Calculated properties

the aqueous cleavage of the Hf-O bond of Hf(OH)3-OTi(OH)3 (a cluster model of doped or mixed HfO2) by water, 3 further explicit waters, in pure water, hydrolysis
functional: B3LYP-D4/C-PCM
remark: this method missed its lab check; the metal has fewer neighbors than in many solids, so may react far more easily than its film; the metal may hold too few waters; ωB97M-V's barriers on metals are below measured ones; forms with a further bridge, which can be much lower, were left out
free energy rise between the two structures that determine the ωB97M-V barrier (25 °C): 66.9 kJ/mol

bcc tungsten, interstitial N (N_{i}), ground-state configuration along the migration path
functional: r2SCAN meta-GGA
remark: the same calculation in PBEsol missed its lab check
minimum principal component of the elastic dipole tensor (positive = expansive): 7.9 eV
P2, elastic dipole tensor eigenvalue with P1 ≤ P2 ≤ P3 (positive for expansion): 7.9 eV
elastic dipole tensor, max. principal value (> 0 for expansion): 29.5 eV

wurtzite GaN [P63mc], B on Ga's site next to interstitial N, charge +1, spin 1, about Cs symmetry, nucleus: N with 4 Ga at 1.89 to 1.94 Å, 2.77 Å from the atom with the most spin
functional: r2SCAN on HSE06 geometries
remark: in a test radical the isotropic part was over 25% off the all-electron value
isotropic ¹⁴N hfcc: 5.20 MHz
b(¹⁴N) in A∥ = a + 2b: 1.29 MHz

GaAs:C (F-43m, N_C = 3.4×10²⁰ cm⁻³, 1.56% of As sites), periodic neutral impurities, r2SCAN lattice of the undoped host, spin-orbit coupling neglected
functional: TASK on r2SCAN geometries
remark: not checked against measurements
valence band maximum relative to the Fermi level in the undoped crystal with the same hole density and a uniform neutralising background: 0.151 eV